Within TASK, an interface-adjacent O vacancy in the SiO2/4H-SiC(1-100) heterostructure (5.5 Å deep in the a-SiO2 layer measured from interface 1, bonded to 2 Si) (remark: one site in one model; shallow levels aren't counted) is found to have a stable charge state in the p-type limit (EF at the top of the 4H-SiC valence band) of 2 e and a stable charge state at the CBM of 4H-SiC of 0.00 e.